First-principles data

compound; space group; case; lab value; method; remark; result
orthorhombic LaYScGaC; Pmmm, No. 47; 3/3 superlattice; -; OFR2; -; density of states within about 0.4 eV of the Fermi level 0.507 states/eV per atom
Sn4S5Se2Te; P3m1; -; -; BEEF-vdW; -; density of states within about 0.4 eV of the Fermi level 0.162 states/eV per atom
monoclinic TaTiSi4; P2/c, No. 13; 2/2 superlattice; -; optB86b-vdW; -; density of states within about 0.4 eV of the Fermi level 0.292 states/eV per atom
trigonal Hf2Nb2C2SeS; P3m1, No. 156; 2/2 superlattice; -; r2SCAN+rVV10; -; density of states within about 0.4 eV of the Fermi level 0.330 states/eV per atom
tetragonal In2SeS; P4/nmm, No. 129; 4/4 superlattice; -; HSE; doubtful: the k-mesh, or the interpolation on it, may be too coarse; density of states within about 0.4 eV of the Fermi level 0.353 states/eV per atom
tetragonal CuCd5; P4/mmm, No. 123; -; -; EV93; -; density of states within about 0.4 eV of the Fermi level 0.356 states/eV per atom
ZrNiAuSi2; I-4m2; -; -; rSCAN; -; density of states within about 0.4 eV of the Fermi level 0.358 states/eV per atom
HfVSe4; P-3m1; -; -; DFT-LDA; -; "density of states within about 0.4 eV of the Fermi level 0.540 states/eV per atom; spin polarisation near the Fermi level 58.51 %; largest spin moment on one atom 1.146 μB"
rhombohedral Ca4Cu3Ag3Ga2; R-3m, No. 166; 1/1 superlattice; -; HSE; -; density of states within about 0.4 eV of the Fermi level 0.407 states/eV per atom
orthorhombic Fe3Co3Pt2; Pmm2, No. 25; 1/1 superlattice; -; GGA-PBEsol; doubtful; "density of states within about 0.4 eV of the Fermi level 1.235 states/eV per atom; spin polarisation near the Fermi level -24.95 %"
AgCuCoSn; Pmmm; -; -; DFT-LDA; -; density of states within about 0.4 eV of the Fermi level 0.727 states/eV per atom
ζ-Fe2N-type ditungsten carbide; -; -; -; GGA-PBEsol; -; density of states within about 0.4 eV of the Fermi level 0.479 states/eV per atom
tetragonal Ti2Pt; I4/mmm, No. 139; -; -; WC; -; density of states within about 0.4 eV of the Fermi level 0.742 states/eV per atom
trigonal ScTlCu2O4; P-3m1, No. 164; 1/1 superlattice; -; GGA-PBEsol; -; density of states within about 0.4 eV of the Fermi level 0.524 states/eV per atom
orthorhombic ZrIr2Si; Cmcm, No. 63; -; -; MGGAC; -; density of states within about 0.4 eV of the Fermi level 0.540 states/eV per atom
rhombohedral Hf4Ga2BC; R3m, No. 160; 1/1 superlattice; -; r²SCAN; -; density of states within about 0.4 eV of the Fermi level 0.505 states/eV per atom
orthorhombic VB (vanadium monoboride); Pnma, No. 62; -; -; GGA-PBEsol; -; density of states within about 0.4 eV of the Fermi level 0.303 states/eV per atom
tetragonal VMn2; I4/mmm, No. 139; -; -; r²SCAN; -; density of states within about 0.4 eV of the Fermi level 1.092 states/eV per atom
AgCd5; P4/mmm; -; -; DFT-LDA; -; density of states within about 0.4 eV of the Fermi level 0.361 states/eV per atom
La2FeRuGe2; P21/m; 2 + 2 superlattice; -; r²SCAN; -; "density of states within about 0.4 eV of the Fermi level 0.717 states/eV per atom; shear modulus (Hill average) 36.07 GPa; Young's modulus (Hill average) 92.06 GPa; Poisson's ratio (Hill average) 0.276; longitudinal speed of sound in a polycrystal 3.949 km/s; transverse speed of sound in a polycrystal 2.195 km/s"
Sn2Bi2Te3Se3; P-1; 2 + 2 superlattice; -; MS-B86bl; -; density of states within about 0.4 eV of the Fermi level 0.374 states/eV per atom
WIr2Ga; P4/mmm; -; -; LDA+SOC; -; density of states within about 0.4 eV of the Fermi level 0.412 states/eV per atom
orthorhombic PdPbS; Pca21, No. 29; -; -; WC; -; density of states within about 0.4 eV of the Fermi level 0.304 states/eV per atom
cubic W (tungsten); Im-3m, No. 229; -; shear modulus = 160.6 GPa (293 K), Young's modulus = 410 GPa (bcc), C11 = 523.3 GPa (single crystal, 300 K, adiabatic), C12 = 198 GPa (bcc), C44 = 151.4 GPa (bcc, single crystal, 298 K); GGA-PBEsol; -; "density of states within about 0.4 eV of the Fermi level 0.491 states/eV per atom; shear modulus (Hill average) 157.3 GPa; Young's modulus (Hill average) 406.1 GPa; elastic constant C11 548.1 GPa; elastic constant C12 211.3 GPa; elastic constant C44 150.3 GPa"